Relaxed structures from a DFT study of interstitial Rh in GaAs (F-43m)

They can include metastable forms and reference structures, such as a clean host or a free molecule. Learned potentials proposed many of the starting structures, and made any amorphous part.

A periodic cell (As128Ga128Rh, charge +1, net moment 2 μB), relaxed in r2SCAN:
257
Lattice="-11.3357 11.3357 11.3357 11.3357 -11.3357 11.3357 11.3357 11.3357 -11.3357" pbc="T T T"
As 12.75 9.918 -9.92
Ga 11.333 8.502 -8.501
Ga 8.497 11.332 -8.499
As 7.084 7.084 -7.085
As 12.75 7.086 -7.085
As 9.917 9.918 -7.084
As 7.084 12.75 -7.081
Ga 11.334 5.67 -5.667
Ga 8.5 8.5 -5.667
Ga 14.164 8.505 -5.669
Ga 5.669 11.333 -5.664
Ga 11.331 11.331 -5.663
Ga 8.497 14.168 -5.663
Ga 5.664 17.001 -5.663
As 4.253 7.084 -4.25
As 9.917 7.085 -4.251
As 4.257 12.761 -4.253
As 7.085 4.253 -4.249
As 12.75 4.253 -4.249
As 15.582 7.086 -4.25
As 7.084 9.917 -4.249
As 12.75 9.917 -4.248
As 9.917 12.752 -4.249
As 4.249 18.42 -4.249
Ga 11.334 2.834 -2.832
Ga 8.502 5.669 -2.833
Ga 14.164 5.669 -2.832
Ga 5.671 8.501 -2.832
Ga 11.332 8.501 -2.833
Ga 8.5 11.336 -2.832
Ga 2.853 11.356 -2.822
Ga 5.671 14.174 -2.83
Ga 2.832 17.004 -2.832
As 7.084 1.417 -1.417
As 12.75 1.417 -1.416
As 18.42 1.414 -1.416
As 4.253 4.251 -1.417
As 9.917 4.251 -1.417
As 15.582 4.252 -1.416
As 1.429 7.085 -1.417
As 7.085 7.085 -1.417
As 12.749 7.085 -1.417
As 4.253 9.918 -1.416
As 9.917 9.919 -1.417
As 1.415 12.756 -1.416
As 7.084 12.753 -1.416
As 4.25 15.588 -1.416
As 1.416 18.421 -1.417
Ga 11.333 0 0.001
Ga 17 -0.004 0.004
Ga 2.853 2.814 -0.011
Ga 8.5 2.834 -0.001
Ga 14.164 2.832 0.004
Ga 19.819 2.829 0.018
Ga 5.671 5.669 -0.001
Ga 11.332 5.669 0
Ga 16.997 5.651 0.018
Ga 2.838 8.519 0.018
Ga 8.502 8.501 0
Ga 14.164 8.501 -0.001
Ga 0.016 11.341 0.018
Ga 5.67 11.338 0.003
Ga 2.834 14.174 0.003
Ga 0.07 5.596 0.072
As 12.75 -1.418 1.416
As 4.257 1.409 1.42
As 9.917 1.418 1.416
As 15.582 1.414 1.417
As 21.252 1.414 1.417
As 18.407 4.239 1.43
As 7.084 4.252 1.416
As 12.75 4.253 1.415
As -1.419 7.085 1.431
As 4.253 7.086 1.417
As 9.917 7.085 1.417
As 15.581 7.084 1.417
As 1.428 9.931 1.43
As 7.085 9.917 1.415
As 12.75 9.917 1.416
As -1.418 12.756 1.417
As 4.253 12.756 1.417
As 1.414 15.588 1.415
As -1.418 18.421 1.417
As 1.461 4.205 1.463
Ga 5.665 -2.831 2.83
Ga 2.83 -0.002 2.831
Ga 8.497 0.002 2.83
Ga 14.165 -0.003 2.832
Ga 5.669 2.837 2.831
Ga 11.331 2.838 2.83
Ga 16.989 2.821 2.847
Ga 8.5 5.67 2.834
Ga 14.164 5.665 2.836
Ga 0.016 8.519 2.84
Ga 5.67 8.505 2.836
Ga 11.334 8.5 2.834
Ga 2.845 11.349 2.847
Ga 8.503 11.332 2.83
Ga 0.002 14.174 2.836
Ga 5.669 14.173 2.832
Ga -2.834 17.004 2.834
Ga 2.828 17.007 2.83
Ga -0.013 2.814 2.855
Ga 2.853 5.68 2.854
Ga -2.824 11.356 2.854
As 7.084 -4.25 4.248
As 4.246 -1.417 4.248
As 9.917 -1.417 4.248
As 15.593 -1.415 4.243
As 7.084 1.42 4.248
As 12.753 1.425 4.243
As 7.081 12.745 4.243
As 4.242 15.585 4.243
As 1.418 1.409 4.259
As 4.257 4.249 4.259
As -1.419 4.252 4.255
As 9.917 4.252 4.251
As 15.582 4.252 4.255
As -4.252 7.084 4.255
As 1.415 7.086 4.255
As 7.084 7.086 4.252
As 12.75 7.084 4.252
As -1.418 9.918 4.255
As 4.252 9.918 4.254
As 9.918 9.918 4.251
As -4.255 12.761 4.259
As 1.415 12.756 4.255
As -1.418 15.588 4.252
Ga 14.188 -2.845 5.648
Ga 11.323 0.02 5.648
Ga 8.512 14.15 5.648
Ga 5.646 17.015 5.648
Ga 8.483 -2.816 5.663
Ga 5.653 0.013 5.655
Ga 2.83 2.837 5.67
Ga 8.497 2.838 5.666
Ga 14.165 2.837 5.671
Ga -0.003 5.669 5.673
Ga 5.671 5.671 5.672
Ga 11.333 5.668 5.668
Ga -2.834 8.501 5.673
Ga 2.834 8.505 5.672
Ga 8.502 8.502 5.668
Ga 14.164 8.499 5.673
Ga -5.666 11.333 5.671
Ga 0.002 11.338 5.672
Ga 5.669 11.334 5.671
Ga 11.337 11.332 5.666
Ga -2.832 14.174 5.673
Ga 2.83 14.173 5.671
Ga -5.665 17.001 5.666
As 12.797 -1.371 7.04
As 7.038 15.541 7.04
As 9.917 -4.251 7.071
As 7.071 -1.405 7.073
As 4.246 1.42 7.086
As 9.916 1.421 7.086
As -4.25 4.253 7.087
As 1.414 4.252 7.086
As 7.085 4.253 7.087
As 12.75 4.252 7.087
As -1.418 7.085 7.087
As 4.25 7.086 7.086
As 9.917 7.085 7.085
As -4.251 9.918 7.086
As 1.414 9.917 7.087
As 7.085 9.918 7.087
As 12.749 9.917 7.087
As -7.083 12.75 7.086
As 4.241 12.745 7.083
As 9.918 12.749 7.086
As -1.418 12.753 7.086
Ga 8.428 -5.74 8.43
Ga 11.406 -2.762 8.43
Ga 14.174 -5.685 8.485
Ga 5.661 -2.816 8.485
Ga 2.828 0.002 8.499
Ga 8.483 0.005 8.485
Ga -0.003 2.834 8.502
Ga 5.664 2.838 8.499
Ga 11.333 2.839 8.503
Ga -2.835 5.669 8.504
Ga 2.832 5.67 8.502
Ga 8.501 5.67 8.503
Ga -5.669 8.5 8.502
Ga -0.002 8.501 8.504
Ga 5.666 8.502 8.504
Ga 11.334 8.5 8.503
Ga -8.501 11.332 8.499
Ga -2.834 11.336 8.502
Ga 2.828 11.332 8.505
Ga 8.501 11.331 8.503
Ga 5.646 14.15 8.514
Ga -5.665 14.168 8.499
As 9.917 -7.099 9.919
As 7.069 -4.251 9.919
Rh 9.917 -4.251 9.919
As 4.246 -1.417 9.918
As 9.917 -1.403 9.919
As 1.414 1.418 9.919
As 7.084 1.421 9.918
As -1.418 4.251 9.919
As 4.249 4.252 9.919
As 9.917 4.253 9.919
As -4.252 7.085 9.919
As 1.416 7.085 9.919
As 7.083 7.085 9.919
As -7.086 9.918 9.919
As -1.418 9.919 9.919
As 4.249 9.918 9.92
As 9.917 9.917 9.919
Ga -0.001 0 11.335
Ga 5.646 0.02 11.324
Ga -2.834 2.834 11.336
Ga 2.828 2.838 11.333
Ga 8.502 2.839 11.335
Ga -5.669 5.67 11.336
Ga -0.002 5.669 11.334
Ga 5.667 5.668 11.334
Ga 11.334 5.67 11.335
Ga -8.503 8.502 11.335
Ga -2.835 8.501 11.334
Ga 2.832 8.5 11.336
Ga 8.501 8.5 11.335
Ga -5.665 11.332 11.333
Ga 11.333 11.331 11.335
Ga 8.428 -2.762 11.408
As 7.037 -1.371 12.799
As -1.418 1.417 12.752
As 4.241 1.425 12.755
As -4.251 4.252 12.752
As 1.414 4.253 12.751
As 7.085 4.252 12.752
As -7.087 7.086 12.752
As -1.418 7.085 12.751
As 4.25 7.084 12.752
As -4.25 9.917 12.751
As 7.085 9.917 12.751
Ga 8.483 -5.685 14.175
Ga 5.646 -2.845 14.19
Ga 2.83 -0.003 14.167
Ga 0.002 2.832 14.166
Ga 5.669 2.836 14.167
Ga -2.834 5.669 14.166
Ga 2.835 5.665 14.166
Ga -0.003 8.501 14.166
Ga 5.671 8.499 14.166
As 4.241 -1.415 15.595
As 1.415 1.414 15.584
As -1.417 4.251 15.583
As 4.253 4.252 15.584
As 1.415 7.084 15.583
Ga 2.846 2.821 16.991
Ga 0.016 5.651 16.999
As 1.428 4.239 18.409
Ga 0.016 2.829 19.821
As 1.415 1.414 21.254

A periodic cell (As128Ga128Rh, net moment 1 μB), relaxed in r2SCAN:
257
Lattice="-11.3357 11.3357 11.3357 11.3357 -11.3357 11.3357 11.3357 11.3357 -11.3357" pbc="T T T"
As 9.924 12.716 -9.897
Ga 11.339 8.495 -8.495
Ga 8.502 11.313 -8.486
As 7.081 7.084 -7.079
As 12.758 7.084 -7.076
As 9.92 9.904 -7.071
As 7.088 12.746 -7.083
Ga 5.663 5.667 -5.663
Ga 11.339 5.672 -5.657
Ga 8.499 8.494 -5.657
Ga 5.671 11.335 -5.665
As 4.265 12.769 -4.254
As 9.918 12.751 -4.251
As 7.08 4.256 -4.242
As 12.757 4.252 -4.246
As 9.919 7.084 -4.24
As 7.081 9.916 -4.246
Ga 5.665 2.833 -2.83
Ga 11.337 2.833 -2.833
Ga 17.005 2.829 -2.831
Ga 8.499 5.669 -2.826
Ga 14.177 5.669 -2.832
Ga 5.66 8.501 -2.832
Ga 11.338 8.505 -2.831
Ga 8.5 11.336 -2.833
Ga 2.858 11.371 -2.821
Ga 5.678 14.181 -2.833
Ga 2.839 17.007 -2.835
As 12.752 1.415 -1.416
As 4.245 4.25 -1.417
As 9.918 4.248 -1.417
As 15.591 4.25 -1.416
As 7.08 7.087 -1.415
As 12.757 7.087 -1.419
As 4.245 9.919 -1.414
As 9.918 9.921 -1.417
As 1.43 12.782 -1.415
As 7.084 12.754 -1.416
As 4.262 15.598 -1.416
As 1.42 18.419 -1.416
Ga 5.669 -0.002 0.001
Ga 11.334 0 0.002
Ga 19.82 2.749 0.016
Ga 2.831 2.829 -0.002
Ga 8.499 2.833 0
Ga 14.171 2.832 -0.003
Ga 5.66 5.669 -0.002
Ga 11.337 5.669 -0.007
Ga 2.813 8.507 0.001
Ga 8.499 8.505 -0.002
Ga 5.665 11.338 0
Ga 0.011 11.381 0.012
Ga 2.846 14.188 0.003
Ga 0.002 17.006 0.003
Ga 0.004 22.652 0.005
As 7.086 -1.415 1.42
As 12.747 -1.42 1.42
As 4.249 1.415 1.416
As 9.917 1.418 1.418
As 15.584 1.41 1.414
As 18.427 4.218 1.41
As 1.406 4.251 1.407
As 7.079 4.252 1.413
As 12.756 4.256 1.409
As 4.241 7.089 1.411
As 9.917 7.084 1.406
As 1.413 9.936 1.413
As 7.082 9.92 1.415
As -1.416 12.782 1.43
As 4.252 12.759 1.418
As 1.423 15.595 1.423
As -1.417 18.419 1.421
As 1.422 21.242 1.423
Ga 5.673 -2.832 2.84
Ga 11.333 -2.835 2.841
Ga 2.834 -0.002 2.835
Ga 8.501 0.002 2.837
Ga 14.167 -0.001 2.831
Ga -0.003 2.829 2.832
Ga 5.664 2.835 2.831
Ga 11.335 2.845 2.823
Ga 17.002 2.822 2.834
Ga 2.824 5.671 2.825
Ga 8.497 5.673 2.824
Ga 14.174 5.667 2.83
Ga 0 8.507 2.814
Ga 5.661 8.504 2.829
Ga 11.337 8.494 2.823
Ga 2.834 11.343 2.835
Ga 8.501 11.334 2.833
Ga 0.002 14.188 2.847
Ga 5.671 14.17 2.838
Ga -2.836 17.007 2.84
Ga 2.842 17.006 2.843
Ga -2.822 11.371 2.858
As 15.593 -1.413 4.244
As 1.415 1.415 4.25
As 7.083 1.423 4.249
As 12.756 1.434 4.237
As -1.418 4.25 4.246
As 4.242 4.252 4.243
As 9.918 4.262 4.239
As 15.591 4.25 4.246
As 1.41 7.089 4.242
As 7.078 7.084 4.243
As 12.756 7.084 4.245
As -1.415 9.919 4.245
As 4.248 9.921 4.249
As 9.916 9.904 4.238
As 12.747 -4.256 4.26
As 7.091 -4.246 4.26
As 4.253 -1.415 4.254
As 9.915 -1.417 4.257
As -4.255 12.769 4.266
As 1.417 12.759 4.253
As 7.085 12.75 4.252
As -1.417 15.598 4.263
As 4.258 15.587 4.259
Ga 11.322 0.035 5.644
Ga 5.676 -5.665 5.677
Ga 11.341 -5.684 5.687
Ga 2.84 -2.832 5.673
Ga 8.501 -2.829 5.689
Ga 14.185 -2.841 5.652
Ga 0 -0.002 5.669
Ga 5.666 0.007 5.667
Ga -2.831 2.833 5.666
Ga 2.83 2.835 5.665
Ga 14.172 2.841 5.665
Ga 8.498 2.853 5.656
Ga -5.664 5.667 5.663
Ga -0.003 5.669 5.66
Ga 5.659 5.67 5.66
Ga 11.336 5.671 5.662
Ga -2.832 8.501 5.661
Ga 2.828 8.504 5.662
Ga 8.498 8.495 5.661
Ga 14.167 8.498 5.67
Ga -5.666 11.335 5.672
Ga 0 11.338 5.666
Ga 5.667 11.333 5.667
Ga 11.334 11.313 5.652
Ga -2.834 14.181 5.679
Ga 2.837 14.17 5.671
Ga 8.503 14.165 5.671
As 12.806 -1.345 7.031
As 7.094 -7.085 7.095
As 15.577 -4.256 7.09
As 4.26 -4.246 7.091
As 9.938 -4.239 7.098
As 1.419 -1.415 7.087
As 7.088 -1.399 7.089
As 4.249 1.423 7.084
As 9.916 1.446 7.072
As -4.243 4.256 7.081
As 1.412 4.252 7.08
As 7.078 4.26 7.079
As 12.756 4.259 7.081
As -7.079 7.084 7.081
As -1.415 7.087 7.08
As 4.242 7.084 7.079
As 9.918 7.084 7.082
As -4.247 9.916 7.082
As 1.415 9.92 7.082
As 7.079 9.907 7.079
As 12.752 9.911 7.085
As -7.084 12.746 7.089
As 9.912 12.716 7.063
As -1.417 12.754 7.085
As 4.251 12.75 7.086
Ga 11.406 -2.696 8.431
Ga 8.544 -5.731 8.545
Ga 14.15 -5.684 8.496
Ga 5.688 -2.829 8.502
Ga 2.836 0.002 8.502
Ga 8.489 0.046 8.49
Ga -0.001 2.833 8.5
Ga 11.339 2.847 8.499
Ga 5.655 2.853 8.499
Ga -2.827 5.669 8.5
Ga 2.823 5.673 8.498
Ga 8.498 5.67 8.499
Ga -5.658 8.494 8.5
Ga -0.003 8.505 8.5
Ga 5.66 8.495 8.499
Ga 11.336 8.497 8.502
Ga -8.487 11.313 8.503
Ga -2.833 11.336 8.501
Ga 2.832 11.334 8.502
Ga 8.496 11.316 8.497
As 9.918 -7.239 9.919
As 7.097 -4.239 9.939
As 12.739 -4.239 9.899
Rh 9.919 -4.001 9.92
As 4.256 -1.417 9.916
As 9.918 -1.307 9.918
As 1.417 1.418 9.918
As 7.071 1.446 9.917
As -1.418 4.248 9.919
As 4.239 4.262 9.919
As 9.918 4.257 9.919
As -4.241 7.084 9.92
As 1.406 7.084 9.918
As 7.081 7.084 9.918
As -7.072 9.904 9.921
As -1.418 9.921 9.919
As 4.237 9.904 9.917
As 9.918 9.91 9.919
As -9.898 12.716 9.925
As 7.062 12.716 9.913
As -4.252 12.751 9.918
Ga 5.686 -5.684 11.342
Ga 11.292 -5.732 11.293
Ga 2.841 -2.835 11.334
Ga 0.001 0 11.335
Ga 5.643 0.035 11.323
Ga -2.834 2.833 11.338
Ga 2.822 2.845 11.336
Ga 8.498 2.847 11.339
Ga -5.658 5.672 11.34
Ga -0.008 5.669 11.338
Ga 5.661 5.671 11.337
Ga -8.496 8.495 11.339
Ga -2.832 8.505 11.338
Ga 2.822 8.494 11.338
Ga 8.501 8.497 11.336
Ga 5.652 11.313 11.335
Ga 8.43 -2.696 11.407
As 4.259 -4.256 12.748
As 9.898 -4.239 12.74
As 1.42 -1.42 12.748
As 7.03 -1.345 12.807
As -1.417 1.415 12.753
As 4.236 1.434 12.757
As -4.247 4.252 12.758
As 1.408 4.256 12.757
As 7.08 4.259 12.757
As -7.077 7.084 12.759
As -1.42 7.087 12.758
As 4.244 7.084 12.756
As 7.084 9.911 12.753
Ga 8.495 -5.684 14.15
Ga 5.651 -2.841 14.186
Ga 2.83 -0.001 14.168
Ga -0.004 2.832 14.172
Ga 5.664 2.841 14.173
Ga -2.832 5.669 14.178
Ga 2.829 5.667 14.174
Ga 5.669 8.498 14.168
As 7.09 -4.256 15.578
As 4.243 -1.413 15.594
As 1.413 1.41 15.585
As -1.417 4.25 15.592
As 4.245 4.25 15.592
Ga 2.834 2.822 17.003
As 1.409 4.218 18.428
Ga 0.015 2.749 19.821

A periodic cell (As128Ga128Rh, charge -1), relaxed in r2SCAN:
257
Lattice="-11.3357 11.3357 11.3357 11.3357 -11.3357 11.3357 11.3357 11.3357 -11.3357" pbc="T T T"
Ga 8.505 11.332 -8.504
As 7.085 7.087 -7.086
As 9.922 9.915 -7.086
As 7.092 12.745 -7.084
Ga 5.668 5.669 -5.67
Ga 11.334 5.67 -5.669
Ga 8.503 8.501 -5.668
Ga 5.671 11.332 -5.666
As 7.095 4.261 -4.253
As 12.748 4.254 -4.25
As 9.921 7.088 -4.251
As 7.086 9.916 -4.251
As 12.749 9.916 -4.251
As 4.259 12.744 -4.246
Ga 5.679 2.849 -2.837
Ga 17.003 2.834 -2.835
Ga 8.507 5.672 -2.833
Ga 14.168 5.669 -2.832
Ga 5.664 8.499 -2.838
Ga 11.334 8.503 -2.83
Ga 2.838 11.332 -2.829
Ga 8.501 11.336 -2.833
Ga 5.666 14.171 -2.827
As 1.421 1.433 -1.398
As 7.085 1.42 -1.416
As 18.42 1.416 -1.418
As 9.92 4.25 -1.416
As 15.588 4.249 -1.42
As 4.252 4.254 -1.415
As 7.078 7.084 -1.425
As 12.752 7.085 -1.415
As 4.253 9.915 -1.414
As 9.915 9.921 -1.417
As 1.422 12.744 -1.408
As 7.084 12.753 -1.415
As 4.242 15.595 -1.425
As 1.417 18.42 -1.4
Ga 5.677 0 0.01
Ga 11.331 0 0
Ga 17.005 0 0
Ga 2.83 2.849 0.012
Ga 8.502 2.834 0.002
Ga 14.166 2.822 -0.015
Ga -0.003 5.669 0.001
Ga 5.668 5.669 0
Ga 11.334 5.668 0.005
Ga 2.829 8.5 -0.004
Ga 8.49 8.501 -0.008
Ga 0.001 11.332 0.004
Ga 5.672 11.333 0.005
Ga 2.84 14.171 -0.001
Ga 8.504 14.165 0.005
Ga 0.013 17.003 0.011
Ga 5.666 16.997 -0.001
Ga 2.833 19.824 0.011
As 1.416 -1.416 1.414
As 7.092 -1.418 1.425
As 12.75 -1.415 1.417
As -1.415 1.414 1.416
As 4.251 1.42 1.418
As 9.92 1.418 1.42
As 15.587 1.416 1.414
As 12.756 4.232 1.401
As 1.414 4.261 1.427
As 7.085 4.252 1.418
As -1.419 7.087 1.417
As 4.242 7.085 1.411
As 9.901 7.087 1.4
As 1.416 9.916 1.419
As 7.088 9.921 1.421
As -1.417 12.745 1.425
As 9.916 12.749 1.421
As 4.252 12.753 1.417
As 1.422 15.578 1.425
As 7.084 15.585 1.417
Ga 5.671 -2.835 2.837
Ga 11.336 -2.833 2.836
Ga 17.003 -2.83 2.834
Ga 2.831 0 2.83
Ga 8.505 0.002 2.838
Ga 14.167 0.004 2.834
Ga -0.004 2.834 2.834
Ga 5.669 2.834 2.835
Ga 11.329 2.846 2.84
Ga 17.013 2.824 2.834
Ga 14.234 5.603 2.797
Ga 2.834 5.672 2.84
Ga 8.502 5.673 2.835
Ga -0.001 8.501 2.836
Ga 5.659 8.501 2.823
Ga 11.351 8.486 2.805
Ga -2.836 11.332 2.838
Ga 2.834 11.336 2.834
Ga 0.001 14.166 2.837
Ga 5.672 14.165 2.837
Ga 2.838 16.999 2.838
Ga 0.001 19.835 2.829
Ga 8.527 11.31 2.859
As 12.801 7.036 4.092
As 4.249 -1.417 4.249
As 1.415 1.417 4.25
As 12.752 1.42 4.25
As 7.067 7.087 4.234
As 4.25 9.921 4.248
As 7.088 12.749 4.249
As -1.417 15.588 4.249
As 1.418 18.419 4.249
As 7.086 -4.25 4.254
As 12.749 -4.251 4.254
As 9.922 -1.415 4.254
As 15.585 -1.415 4.251
As 7.087 1.418 4.253
As 4.251 4.25 4.253
As 15.61 4.227 4.269
As -1.42 4.252 4.251
As 9.924 4.269 4.257
As 1.416 7.088 4.254
As -1.419 9.915 4.254
As 9.949 9.888 4.282
As -4.253 12.75 4.253
As 1.416 12.751 4.254
As 4.253 15.584 4.254
Ga 5.664 -5.664 5.67
Ga 2.832 -2.833 5.666
Ga 8.503 -2.833 5.669
Ga 14.167 -2.832 5.667
Ga 0 -0.002 5.667
Ga 5.667 0 5.664
Ga 11.337 0.005 5.67
Ga -2.831 2.831 5.67
Ga 2.832 2.833 5.666
Ga 8.507 2.846 5.662
Ga 14.169 2.823 5.682
Ga -5.657 5.668 5.682
Ga -0.002 5.67 5.667
Ga 5.672 5.668 5.667
Ga 11.346 5.669 5.679
Ga -2.839 8.5 5.67
Ga 2.837 8.503 5.667
Ga 8.472 8.486 5.684
Ga 14.168 8.491 5.679
Ga -0.001 11.334 5.669
Ga 5.659 11.347 5.669
Ga -2.835 14.17 5.664
Ga 2.829 14.173 5.67
Ga 8.49 14.178 5.669
Rh 11.765 8.074 6.097
As 7.079 -7.077 7.085
As 9.921 -4.251 7.082
As 15.583 -4.251 7.081
As 4.247 -4.247 7.086
As 7.085 -1.415 7.083
As 12.753 -1.415 7.086
As -1.415 1.415 7.085
As 4.241 1.407 7.082
As 9.917 1.42 7.085
As -4.243 4.242 7.09
As 7.068 4.232 7.089
As 12.752 4.234 7.085
As 1.417 4.254 7.081
As 9.76 7.036 7.134
As -7.068 7.085 7.085
As -1.419 7.083 7.086
As 4.252 7.085 7.084
As -4.255 9.92 7.085
As 1.416 9.916 7.082
As 7.067 9.935 7.083
As -7.066 12.769 7.089
As -1.419 12.752 7.083
As 4.242 12.758 7.085
Ga 8.507 -5.669 8.498
Ga 14.168 -5.67 8.501
Ga 5.669 -2.832 8.5
Ga 11.334 -2.832 8.5
Ga 2.83 -0.006 8.503
Ga 8.501 0.004 8.5
Ga 0.002 2.838 8.498
Ga 5.653 2.822 8.499
Ga 11.349 2.823 8.502
Ga -2.831 5.663 8.507
Ga 2.835 5.669 8.501
Ga 14.153 5.684 8.486
Ga -5.657 8.488 8.502
Ga -0.002 8.503 8.5
Ga 5.672 8.503 8.501
Ga 11.346 8.491 8.501
Ga -2.838 11.336 8.5
Ga 2.834 11.33 8.498
Ga 8.502 11.335 8.497
Ga -0.003 14.168 8.5
Ga 8.465 5.603 8.567
Ga -8.437 11.372 8.567
As 9.92 -7.085 9.92
As 12.748 -4.251 9.915
As 7.095 -4.248 9.909
As 4.252 -1.419 9.919
As 9.918 -1.415 9.917
As 1.417 1.423 9.911
As 7.081 1.416 9.92
As -1.414 4.248 9.922
As 4.247 4.249 9.921
As 9.936 4.227 9.943
As -4.243 7.08 9.927
As 1.417 7.088 9.916
As 7.068 7.08 9.938
As -7.061 9.9 9.943
As -1.42 9.919 9.918
As 4.251 9.917 9.92
As 9.924 9.913 9.901
As 1.414 12.742 9.909
Ga 8.502 -8.504 11.336
Ga 5.679 -5.665 11.321
Ga 2.833 -2.833 11.34
Ga 8.501 -2.83 11.336
Ga 0 0.011 11.328
Ga 5.668 0 11.338
Ga 2.832 2.834 11.336
Ga 8.502 2.824 11.346
Ga 0.002 5.672 11.332
Ga 5.652 5.671 11.348
Ga -2.831 8.5 11.339
Ga 2.832 8.504 11.337
Ga 8.507 8.508 11.324
Ga 11.329 11.33 11.324
As 7.085 -7.085 12.75
As 4.269 -4.255 12.736
As 1.414 -1.4 12.735
As 1.417 4.259 12.747
As 9.917 7.085 12.749
As 7.083 -1.419 12.755
As 4.249 1.416 12.753
As 7.081 4.25 12.754
As -7.077 7.08 12.761
As -1.415 7.085 12.755
As 4.241 7.087 12.763
As 7.087 9.917 12.752
Ga 8.497 -5.666 14.17
Ga 5.655 -2.828 14.176
Ga 2.828 -0.001 14.171
Ga 0 2.842 14.159
Ga 5.668 2.832 14.17
Ga -2.835 5.668 14.169
Ga 2.83 5.667 14.176
Ga 8.501 5.67 14.166
As 7.081 -4.25 15.585
As 4.232 -1.423 15.593
As 1.414 1.434 15.57
As -1.42 4.251 15.584
As 4.251 4.25 15.589
Ga 0.016 0.029 17.02
Ga 5.655 -0.006 16.998
Ga 2.833 2.829 17.003
Ga -0.002 5.664 17.002
As -1.434 1.434 18.419
As 1.416 4.249 18.42
As 1.465 -1.258 18.47
Ga -0.001 2.829 19.837
